Calculated properties

## amorphous InGaZnO4 with a low mass density of 4.75 g cm⁻³, In atom (bonded to 5 O at 2.11 to 2.29 Å), defect-free quenched configuration #1
r2SCAN with semicore states results
remark: such values missed their lab check, which had only other elements; a learned potential made the glass; the sign means little, as η is near 1
¹¹⁵In nuclear quadrupole coupling constant (C_Q): -336 MHz